a-SiO2 with a surface OH coverage of 4.1 per nm², reaction [C2H5O]* + MoO2Cl2 → Cl* + [C2H5O]MoO2Cl at a full inhibitor layer of ethanol (bound by EtOH + OH* → C2H5O* + H2O; 3.4 per nm²), less one molecule per cell,, 1.45 nm² periodic slab, gas held at 10 Pa / transition-state theory on ωB97M-V//r2SCAN+rVV10 (remark: not checked against measurements; one patch of a glass that a learned potential made; the slab has a lower form; with estimated vibrations) / log10 of the net rate per site in s⁻¹ at 250 °C, ignoring competing reactions: -4.5 / log10 of the net rate per site in s⁻¹ at 400 °C, ignoring competing reactions: -3.6 / log10 of the net rate per site in s⁻¹ at 550 °C, ignoring competing reactions: -3.0
vapor-phase conversion of MoOCl3 and CO to MoCl3 and CO2 via oxygen transfer / ωB97M-V//ωB97X-D3(BJ) (remark: this method missed its lab check on transition metals' reaction enthalpies) / enthalpy change from reactants to products at 298 K: 28.6 kJ mol⁻¹ / molar Gibbs energy change on reaction at 100 °C and a pressure of 1 bar: 33.8 kJ mol⁻¹ / molar Gibbs energy change on reaction at 200 °C and a pressure of 1 bar: 35.4 kJ mol⁻¹ / molar Gibbs energy change on reaction at 300 °C and a pressure of 1 bar: 37.1 kJ mol⁻¹ / molar Gibbs energy change on reaction at 400 °C and a pressure of 1 bar: 38.9 kJ mol⁻¹
TiSi in Pnma, no. 62, Ti-Si divacancy / r2SCAN + transition-state theory with r2SCAN vibrations (remark: this method missed its lab check on diffusion in compounds; uses lower magnetic states in which it wasn't relaxed) / log10 Dd ∥ b (defect diffusivity in cm²/s, T = 300 °C): -14.1
NiCl2 (bulk) in R-3m, etch reaction NiCl2(s) + PEt3(g) → NiCl2(PEt3)(g) / RPBE//r2SCAN+rVV10 (remark: only r2SCAN+rVV10 has a lab check's verdict; a structure isn't fully relaxed; another spin state is close in energy) / overall reaction energy per atom removed: -0.52 eV
a-Al2O3 on monolayer MoS2, O atom (bonded to 1 H at 0.96 Å and 2 Al at 1.82 to 1.88 Å; 0.5 Å from the defect's centre; 1.9 Å into the amorphous Al2O3 from the interface) at an O dangling bond (backed by two Al) with added H (charge 0; 1.7 Å into the amorphous Al2O3 from the interface) in a stack / HSE06 ΔSCF on HSE06+D3(BJ) geometries (remark: atoms' shifts narrowly missed their lab check; one small model of the interface; includes a wider rearrangement of the stack) / O 1s core-electron binding energy shift (ΔCEBE), zeroed at the interior average of the amorphous Al2O3 film without the defect: 1.74 eV
reaction TaI5(g) + 13/2 SiH3Cl(g) → TaSi2(s) + 5/4 SiI4(g) + 13/4 SiH2Cl2(g) + 13/2 H2(g), per TaI5 consumed / CCSD(T) with measured sublimation enthalpies and rev-vdW-DF2's formation energy of the solid / reaction enthalpy at 298 K: -2.39 eV
single Cl-for-O substitution in a low-density model of amorphous InGaZnO4 at 5.53 g/cm³, O position, pre-defect bond distances (Å): 1.86 (Ga), 1.94 (Zn), 2.32 (In), 2.40 (In), EC − EF = 0, ref. ½Cl2 and ½O2 / HSE06 (relaxed in HSE06) (remark: a learned potential made the glass; not checked against measurements; one site in one model; the ion has left its site, so it's more like an interstitial near a neutral vacancy; includes a lasting rearrangement of the glass) / defect formation energy, q = -1: 2.50 eV
reaction of GeF3–OGe(OH)3 (model compound for GeO2) with HF and the H3O⁺ ion that cleaves the Ge–O linkage in water, 3 extra explicit H2O, [preassociated etchant] = 1 M, associative mechanism / r2SCAN-D4/SMD//B3LYP-D4 (remark: this method missed its lab check) / relative free energy of the product complex (PC) at 25 °C, with the sum of the isolated reactants set to zero: -40.9 kJ mol⁻¹